When a (110) slab of Sc2RuIr (#225) (6.7-Å-thick slab) is calculated with TM (remark: doubtful: it includes the strain energy of another functional's geometry), the surface energy is 2.47 J/m2.

We ran GGA-PBEsol on the (100) surface of ScIn3GaN5 (Imm2) (3.4 Å film) (remark: doubtful: the cells may differ in a second way, such as a distortion that only some of them made, so their differences needn't come from the stated change) and found that its ionization energy is 4.84 eV.

We ran r²SCAN on a (11-20) slab of alpha-NaCoO2 (8.7-Å-thick slab) (remark: doubtful: the run may have ended in a false, metastable or unconverged electronic or spin state) and found that its mean distance to the nearest neighbour is 1.995 Å, its distance between the film's outermost nuclei is 7.929 Å and its shortest distance between two atoms is 1.788 Å.

When ZnSbI (Cmcm) is calculated with DFT-LDA, the theoretical smallest direct gap is 0.306 eV.

When the (010) surface of WSi2C3 (Imm2) (14.3 Å film) is calculated with r²SCAN, the work function is 5.32 eV.

When neutral interstitial Cu (Cu_i) in TaW3S5Se3 (#156) (simulation box of 36 atoms) is calculated with vdW-DF-cx, the density of states within about 0.4 eV of the Fermi level is 0.186 states/eV per atom.

We ran DFT-LDA on a neutral Nb interstitial in Hf2Zr2NbS10 (P-3m1) (45-atom cell) and found that its density of states within about 0.4 eV of the Fermi level is 0.372 states/eV per atom.

We ran r²SCAN on a (100) slab of CaPtZnAl2 (#107) (10.3-Å-thick slab) and found that its surface energy is 1.25 J/m2.

When a (10-10) slab of AuZn5 (#189) (8.2-Å-thick slab) is calculated with HSE (remark: doubtful: it includes the strain energy of another functional's geometry), the surface energy is 0.94 J/m2.

When a Ge-for-P substitution (GeP) in AuPSe4 (#2) (1 out of 6) is calculated with HSE06+D3(BJ), the substitution energy is 0.59 eV.

We ran GGA-PBEsol on Y2Pd4Sn (#166) and found that its elastic constant C33 is 109.4 GPa, its elastic constant C44 is 32.27 GPa, its Poisson's ratio (Hill average) is 0.374, its longitudinal speed of sound in a polycrystal is 4.114 km/s, its transverse speed of sound in a polycrystal is 1.847 km/s and its elastic Debye temperature is 230.7 K.

When a (001) slab of PtNi2 (roughly 11 Å in thickness, outermost Ni sites occupied by Cu) is calculated with r²SCAN (remark: doubtful), the net magnetic moment is 0.54 μB/atom.

We ran TASK on VCrIr6 (#187) and found that its density of states within about 0.4 eV of the Fermi level is 0.611 states/eV per atom.

We ran r²SCAN on SrZn2Sn2 (#11) and found that its volume is 24.2 Å³/atom.

When a vanadium-for-Cr substitution in Ag2Cr2O7 (#12) (1 out of 6) is calculated with r2SCAN+rVV10 (remark: doubtful: the moment doesn't fit the electron count, so bands are partly filled on this k-mesh), the net spin moment of the cell is 0.573 μB and the largest spin moment on one atom is 0.119 μB.

When CoCu7 (#11) is calculated with HSEsol, the density of states within about 0.4 eV of the Fermi level is 0.224 states/eV per atom, the spin polarisation near the Fermi level is -6.34 % and the largest spin moment on one atom is 2.162 μB.

We ran r²SCAN on a Ga-for-Sn substitution (GaSn) in Au5Ag5Sn2 (#12) (1 out of 6) and found that its substitution energy is -0.08 eV.

When the (010) surface of Si2GeSn (Fmm2) (14.5 Å film, hydrogen-capped) is calculated with r²SCAN, the ionization energy is 4.36 eV.

When neutral interstitial Ca (Ca_i) in Ca3Sn (#176) (24-atom simulation cell, Ca-rich chemical potentials) is calculated with r²SCAN, the formation energy is 3.37 eV.

When a neutral vacant As site (VAs) in InGa3P3As (#38) (simulation box of 32 atoms) is calculated with HSE (remark: doubtful: the k-mesh, or the interpolation on it, may be too coarse), the theoretical widest gap near the Fermi level is 0.799 eV, the theoretical gap between filled and empty levels is 0.000 eV, the net spin moment of the cell is 0.500 μB and the largest spin moment on one atom is 0.081 μB.

We ran MS0 on a (11-20) slab of GaBP2 (#156) (8.7-Å-thick slab) and found that its ionization energy is 5.38 eV.

When a (001) slab of Au3CuGa2 (#59) (10.8-Å-thick slab) is calculated with AM05 (remark: doubtful: it includes the strain energy of another functional's geometry), the surface energy is 1.28 J/m2.

We ran r²SCAN on a (001) slab of Y4Ga2N (#139) (22.3-Å-thick slab) and found that its surface energy is 0.77 J/m2.

When a Si-for-As substitution (SiAs) in U2AsN2 (#164) (16.7% Si-doped) is calculated with GGA-PBEsol, the lattice constant a is 3.773 Å, the lattice constant c is 6.636 Å, the mean distance from the doped site to its 6 nearest neighbours is 2.890 Å and the change in volume per atom is -0.305 %.

We ran GGA-PBEsol on a neutral P interstitial in In5Ga2P6As (R3m) (42-atom cell) and found that its largest shift of a host atom is 0.781 Å.

When a (010) slab of RhNiCu2 (#12) (5.1-Å-thick slab) is calculated with r²SCAN, the net magnetic moment is 0.39 μB/atom.

We ran DFT-LDA on the (100) surface of Mg2Sn2GeO8 (C2/m) (15.0 Å film) and found that its theoretical smallest direct gap is 2.518 eV.

We ran r²SCAN on a (001) slab of Ni6AuZn5 (#10) (6.2-Å-thick slab) and found that its density of states within about 0.2 eV of the Fermi level is 0.776 states/eV per atom.

We ran HSE on a (010) film of Cs2HOCl (about 9 Å thick (on the ordered crystal's own axes)) and found that its theoretical band gap is 4.65 eV.

When a (110) slab of MgGa (#63) (11.0-Å-thick slab) is calculated with GGA-PBEsol, the work function is 3.51 eV.

When Hf substituting for Zr in Sc3ZrSn2 (P-4m2) (1 in 4) is calculated with GGA-PBEsol, the substitution energy is 0.26 eV.

When a (110) slab of Zr2Ti2CrN5 (#107) (4.4-Å-thick slab) is calculated with PBEsol+DMFT (remark: not the ground state), the largest lasting moment of a d shell in the paramagnet is 3.617 μB and the largest instantaneous moment of a d shell is 3.781 μB.